Computed values

HSE06 + spin-orbit coupling gives holes in ScMo2O7F in P2/c a Seebeck coefficient at 300 K and a carrier concentration of 1e+18 cm⁻³ of 649 μV/K, a Seebeck coefficient at 300 K and a carrier concentration of 1e+19 cm⁻³ of 451 μV/K, a Seebeck coefficient at 300 K and a carrier concentration of 1e+20 cm⁻³ of 254 μV/K and a Seebeck coefficient at 300 K and a carrier concentration of 1e+21 cm⁻³ of 88 μV/K.

r²SCAN + spin-orbit coupling predicts that holes in Y₂BaS₄ in #62 has a Seebeck coefficient at 300 K and a carrier concentration of 1e+18 cm⁻³ of 515 μV/K, a Seebeck coefficient at 300 K and a carrier concentration of 1e+19 cm⁻³ of 318 μV/K, a Seebeck coefficient at 300 K and a carrier concentration of 1e+20 cm⁻³ of 139 μV/K and a Seebeck coefficient at 300 K and a carrier concentration of 1e+21 cm⁻³ of 44 μV/K.

HSE06 + spin-orbit coupling predicts that electrons in BiNbO4 in Cmc21 has a Seebeck coefficient at 300 K and a carrier concentration of 1e+18 cm⁻³ of -479 μV/K, a Seebeck coefficient at 300 K and a carrier concentration of 1e+19 cm⁻³ of -284 μV/K, a Seebeck coefficient at 300 K and a carrier concentration of 1e+20 cm⁻³ of -120 μV/K and a Seebeck coefficient at 300 K and a carrier concentration of 1e+21 cm⁻³ of -24 μV/K.

r²SCAN + spin-orbit coupling gives holes in TeO2 in C2/c a Seebeck coefficient at 300 K and a carrier concentration of 1e+18 cm⁻³ of 530 μV/K, a Seebeck coefficient at 300 K and a carrier concentration of 1e+19 cm⁻³ of 333 μV/K, a Seebeck coefficient at 300 K and a carrier concentration of 1e+20 cm⁻³ of 153 μV/K and a Seebeck coefficient at 300 K and a carrier concentration of 1e+21 cm⁻³ of 46 μV/K.

HSE06 + spin-orbit coupling gives electron carriers in AsSeS in #4 a Seebeck coefficient at 300 K and a carrier concentration of 1e+18 cm⁻³ of -574 μV/K, a Seebeck coefficient at 300 K and a carrier concentration of 1e+19 cm⁻³ of -377 μV/K, a Seebeck coefficient at 300 K and a carrier concentration of 1e+20 cm⁻³ of -192 μV/K and a Seebeck coefficient at 300 K and a carrier concentration of 1e+21 cm⁻³ of -57 μV/K.

HSE06 + spin-orbit coupling predicts that electrons in AgZrF5 in Immm has a Seebeck coefficient at 300 K and a carrier concentration of 1e+18 cm⁻³ of -443 μV/K, a Seebeck coefficient at 300 K and a carrier concentration of 1e+19 cm⁻³ of -250 μV/K, a Seebeck coefficient at 300 K and a carrier concentration of 1e+20 cm⁻³ of -88 μV/K and a Seebeck coefficient at 300 K and a carrier concentration of 1e+21 cm⁻³ of -68 μV/K.

r²SCAN + spin-orbit coupling gives holes in BeSiAsP in #24 a Seebeck coefficient at 300 K and a carrier concentration of 1e+18 cm⁻³ of 478 μV/K, a Seebeck coefficient at 300 K and a carrier concentration of 1e+19 cm⁻³ of 287 μV/K, a Seebeck coefficient at 300 K and a carrier concentration of 1e+20 cm⁻³ of 131 μV/K and a Seebeck coefficient at 300 K and a carrier concentration of 1e+21 cm⁻³ of 44 μV/K.

r²SCAN + spin-orbit coupling gives holes in ZnMg₂S₃ in #9 a Seebeck coefficient at 300 K and a carrier concentration of 1e+18 cm⁻³ of 652 μV/K, a Seebeck coefficient at 300 K and a carrier concentration of 1e+19 cm⁻³ of 454 μV/K, a Seebeck coefficient at 300 K and a carrier concentration of 1e+20 cm⁻³ of 265 μV/K and a Seebeck coefficient at 300 K and a carrier concentration of 1e+21 cm⁻³ of 109 μV/K.

HSE06 + spin-orbit coupling gives holes in InAgTeS in #9 a Seebeck coefficient at 300 K and a carrier concentration of 1e+18 cm⁻³ of 412 μV/K, a Seebeck coefficient at 300 K and a carrier concentration of 1e+19 cm⁻³ of 229 μV/K, a Seebeck coefficient at 300 K and a carrier concentration of 1e+20 cm⁻³ of 114 μV/K and a Seebeck coefficient at 300 K and a carrier concentration of 1e+21 cm⁻³ of 57 μV/K.

r²SCAN + spin-orbit coupling predicts that electron carriers in Zr₄O₅N₂ in #108 has a Seebeck coefficient at 300 K and a carrier concentration of 1e+18 cm⁻³ of -472 μV/K, a Seebeck coefficient at 300 K and a carrier concentration of 1e+19 cm⁻³ of -277 μV/K, a Seebeck coefficient at 300 K and a carrier concentration of 1e+20 cm⁻³ of -108 μV/K and a Seebeck coefficient at 300 K and a carrier concentration of 1e+21 cm⁻³ of -24 μV/K.

HSE06 + spin-orbit coupling gives holes in WBa₃O₆ in #148 (remark: The holes are so heavy that they may hop rather than move in bands, which the calculation assumes) a Seebeck coefficient at 300 K and a carrier concentration of 1e+18 cm⁻³ of 775 μV/K, a Seebeck coefficient at 300 K and a carrier concentration of 1e+19 cm⁻³ of 577 μV/K, a Seebeck coefficient at 300 K and a carrier concentration of 1e+20 cm⁻³ of 379 μV/K and a Seebeck coefficient at 300 K and a carrier concentration of 1e+21 cm⁻³ of 181 μV/K.

r²SCAN + spin-orbit coupling gives electrons in Zn2GeSiP4 in I-4 a Seebeck coefficient at 300 K and a carrier concentration of 1e+18 cm⁻³ of -434 μV/K, a Seebeck coefficient at 300 K and a carrier concentration of 1e+19 cm⁻³ of -244 μV/K, a Seebeck coefficient at 300 K and a carrier concentration of 1e+20 cm⁻³ of -97 μV/K and a Seebeck coefficient at 300 K and a carrier concentration of 1e+21 cm⁻³ of -46 μV/K.

r²SCAN + spin-orbit coupling predicts that electrons in SrLa2Ta2N6 in I4/mmm (remark: The undoped crystal's own electrons and holes change the coefficient by 10 μV/K or more up to 10¹⁹ per cm³ at 600 K and up to 10²⁰ at 900 K, and the second set's often at heavier doping and lower temperature too. Those values hang on the gap, and on giving electrons and holes the same relaxation time. r2SCAN usually makes a gap too narrow. HSE06 gives these bands a gap of 0.85 eV) has a Seebeck coefficient at 300 K and a carrier concentration of 1e+18 cm⁻³ of -477 μV/K, a Seebeck coefficient at 300 K and a carrier concentration of 1e+19 cm⁻³ of -288 μV/K, a Seebeck coefficient at 300 K and a carrier concentration of 1e+20 cm⁻³ of -143 μV/K and a Seebeck coefficient at 300 K and a carrier concentration of 1e+21 cm⁻³ of -32 μV/K.

HSE06 + spin-orbit coupling predicts that holes in pyrite-type ZnSe₂ in #205 has a Seebeck coefficient at 300 K and a carrier concentration of 1e+18 cm⁻³ of 542 μV/K, a Seebeck coefficient at 300 K and a carrier concentration of 1e+19 cm⁻³ of 345 μV/K, a Seebeck coefficient at 300 K and a carrier concentration of 1e+20 cm⁻³ of 160 μV/K and a Seebeck coefficient at 300 K and a carrier concentration of 1e+21 cm⁻³ of 41 μV/K.

HSE06 + spin-orbit coupling gives electron carriers in Ba₃GeO₅ in #215 a Seebeck coefficient at 300 K and a carrier concentration of 1e+18 cm⁻³ of -378 μV/K, a Seebeck coefficient at 300 K and a carrier concentration of 1e+19 cm⁻³ of -190 μV/K and a Seebeck coefficient at 300 K and a carrier concentration of 1e+20 cm⁻³ of -57 μV/K.

HSE06 + spin-orbit coupling gives electrons in BaSn3O4 in P-62c a Seebeck coefficient at 300 K and a carrier concentration of 1e+18 cm⁻³ of -426 μV/K, a Seebeck coefficient at 300 K and a carrier concentration of 1e+19 cm⁻³ of -237 μV/K, a Seebeck coefficient at 300 K and a carrier concentration of 1e+20 cm⁻³ of -110 μV/K and a Seebeck coefficient at 300 K and a carrier concentration of 1e+21 cm⁻³ of -61 μV/K.

HSE06 + spin-orbit coupling gives electron carriers in NaSCN·2H₂O in #15 a Seebeck coefficient at 300 K and a carrier concentration of 1e+18 cm⁻³ of -439 μV/K, a Seebeck coefficient at 300 K and a carrier concentration of 1e+19 cm⁻³ of -249 μV/K, a Seebeck coefficient at 300 K and a carrier concentration of 1e+20 cm⁻³ of -94 μV/K and a Seebeck coefficient at 300 K and a carrier concentration of 1e+21 cm⁻³ of -48 μV/K.

HSE06 + spin-orbit coupling predicts that electron carriers in ZnLaPO in #129 has a Seebeck coefficient at 300 K and a carrier concentration of 1e+18 cm⁻³ of -348 μV/K, a Seebeck coefficient at 300 K and a carrier concentration of 1e+19 cm⁻³ of -164 μV/K and a Seebeck coefficient at 300 K and a carrier concentration of 1e+20 cm⁻³ of -48 μV/K.

r²SCAN + spin-orbit coupling gives electrons in In2S3 in I41md a Seebeck coefficient at 300 K and a carrier concentration of 1e+18 cm⁻³ of -343 μV/K, a Seebeck coefficient at 300 K and a carrier concentration of 1e+19 cm⁻³ of -160 μV/K and a Seebeck coefficient at 300 K and a carrier concentration of 1e+20 cm⁻³ of -46 μV/K.

r²SCAN + spin-orbit coupling gives electron carriers in BaAlBO₃F₂ in #190 a Seebeck coefficient at 300 K and a carrier concentration of 1e+18 cm⁻³ of -394 μV/K, a Seebeck coefficient at 300 K and a carrier concentration of 1e+19 cm⁻³ of -204 μV/K and a Seebeck coefficient at 300 K and a carrier concentration of 1e+20 cm⁻³ of -61 μV/K.

HSE06 + spin-orbit coupling predicts that electrons in YCuO3 in Pbcm has a Seebeck coefficient at 300 K and a carrier concentration of 1e+18 cm⁻³ of -711 μV/K, a Seebeck coefficient at 300 K and a carrier concentration of 1e+19 cm⁻³ of -513 μV/K, a Seebeck coefficient at 300 K and a carrier concentration of 1e+20 cm⁻³ of -316 μV/K and a Seebeck coefficient at 300 K and a carrier concentration of 1e+21 cm⁻³ of -141 μV/K.

HSE06 + spin-orbit coupling predicts that holes in Na3Ga(HPO4)(PO4)(OH) in C2/m (remark: The holes are so heavy that they may hop rather than move in bands, which the calculation assumes) has a Seebeck coefficient at 300 K and a carrier concentration of 1e+18 cm⁻³ of 739 μV/K, a Seebeck coefficient at 300 K and a carrier concentration of 1e+19 cm⁻³ of 541 μV/K, a Seebeck coefficient at 300 K and a carrier concentration of 1e+20 cm⁻³ of 341 μV/K and a Seebeck coefficient at 300 K and a carrier concentration of 1e+21 cm⁻³ of 129 μV/K.

r²SCAN + spin-orbit coupling predicts that holes in beta-SeO₂ has a Seebeck coefficient at 300 K and a carrier concentration of 1e+18 cm⁻³ of 627 μV/K, a Seebeck coefficient at 300 K and a carrier concentration of 1e+19 cm⁻³ of 430 μV/K, a Seebeck coefficient at 300 K and a carrier concentration of 1e+20 cm⁻³ of 238 μV/K and a Seebeck coefficient at 300 K and a carrier concentration of 1e+21 cm⁻³ of 91 μV/K.

r²SCAN + spin-orbit coupling predicts that electrons in CdZn4Se5 in I-4m2 has a Seebeck coefficient at 300 K and a carrier concentration of 1e+18 cm⁻³ of -227 μV/K, a Seebeck coefficient at 300 K and a carrier concentration of 1e+19 cm⁻³ of -78 μV/K and a Seebeck coefficient at 300 K and a carrier concentration of 1e+20 cm⁻³ of -21 μV/K.

r²SCAN + spin-orbit coupling gives electron carriers in Mg₂CaAs₂ in #164 a Seebeck coefficient at 300 K and a carrier concentration of 1e+18 cm⁻³ of -556 μV/K, a Seebeck coefficient at 300 K and a carrier concentration of 1e+19 cm⁻³ of -358 μV/K, a Seebeck coefficient at 300 K and a carrier concentration of 1e+20 cm⁻³ of -172 μV/K and a Seebeck coefficient at 300 K and a carrier concentration of 1e+21 cm⁻³ of -42 μV/K.

HSE06 + spin-orbit coupling predicts that electron carriers in tetragonal SrC₂ has a Seebeck coefficient at 300 K and a carrier concentration of 1e+18 cm⁻³ of -474 μV/K, a Seebeck coefficient at 300 K and a carrier concentration of 1e+19 cm⁻³ of -279 μV/K, a Seebeck coefficient at 300 K and a carrier concentration of 1e+20 cm⁻³ of -109 μV/K and a Seebeck coefficient at 300 K and a carrier concentration of 1e+21 cm⁻³ of -26 μV/K.

HSE06 + spin-orbit coupling gives holes in tetradymite (Bi₂Te₂S) in #166 a Seebeck coefficient at 300 K and a carrier concentration of 1e+18 cm⁻³ of 399 μV/K, a Seebeck coefficient at 300 K and a carrier concentration of 1e+19 cm⁻³ of 244 μV/K, a Seebeck coefficient at 300 K and a carrier concentration of 1e+20 cm⁻³ of 107 μV/K and a Seebeck coefficient at 300 K and a carrier concentration of 1e+21 cm⁻³ of 34 μV/K.

HSE06 + spin-orbit coupling predicts that holes in pyrochlore Ta₂Cd₂O₇ has a Seebeck coefficient at 300 K and a carrier concentration of 1e+18 cm⁻³ of 773 μV/K, a Seebeck coefficient at 300 K and a carrier concentration of 1e+19 cm⁻³ of 574 μV/K, a Seebeck coefficient at 300 K and a carrier concentration of 1e+20 cm⁻³ of 376 μV/K and a Seebeck coefficient at 300 K and a carrier concentration of 1e+21 cm⁻³ of 175 μV/K.

r²SCAN + spin-orbit coupling predicts that electron carriers in hexagonal Li₃P in #194 has a Seebeck coefficient at 300 K and a carrier concentration of 1e+18 cm⁻³ of -405 μV/K, a Seebeck coefficient at 300 K and a carrier concentration of 1e+19 cm⁻³ of -214 μV/K and a Seebeck coefficient at 300 K and a carrier concentration of 1e+20 cm⁻³ of -69 μV/K.

r²SCAN + spin-orbit coupling gives holes in AlMg₂AgTe₄ in #121 a Seebeck coefficient at 300 K and a carrier concentration of 1e+18 cm⁻³ of 491 μV/K, a Seebeck coefficient at 300 K and a carrier concentration of 1e+19 cm⁻³ of 302 μV/K, a Seebeck coefficient at 300 K and a carrier concentration of 1e+20 cm⁻³ of 152 μV/K and a Seebeck coefficient at 300 K and a carrier concentration of 1e+21 cm⁻³ of 54 μV/K.

r²SCAN + spin-orbit coupling predicts that electron carriers in RhAsTe in #198 (remark: The undoped crystal's own electrons and holes change the coefficient by 10 μV/K or more up to 10¹⁸ per cm³ at 600 K and up to 10²⁰ at 900 K, and the second set's often at heavier doping and lower temperature too. Those values, of which some even have their sign reversed, hang on the gap, and on giving electrons and holes the same relaxation time. r2SCAN usually makes a gap too narrow. HSE06 gives these bands a gap of 0.96 eV) has a Seebeck coefficient at 300 K and a carrier concentration of 1e+18 cm⁻³ of -655 μV/K, a Seebeck coefficient at 300 K and a carrier concentration of 1e+19 cm⁻³ of -458 μV/K, a Seebeck coefficient at 300 K and a carrier concentration of 1e+20 cm⁻³ of -266 μV/K and a Seebeck coefficient at 300 K and a carrier concentration of 1e+21 cm⁻³ of -103 μV/K.

HSE06 + spin-orbit coupling gives electron carriers in ZnAgPS₄ in #33 a Seebeck coefficient at 300 K and a carrier concentration of 1e+18 cm⁻³ of -574 μV/K, a Seebeck coefficient at 300 K and a carrier concentration of 1e+19 cm⁻³ of -377 μV/K, a Seebeck coefficient at 300 K and a carrier concentration of 1e+20 cm⁻³ of -195 μV/K and a Seebeck coefficient at 300 K and a carrier concentration of 1e+21 cm⁻³ of -67 μV/K.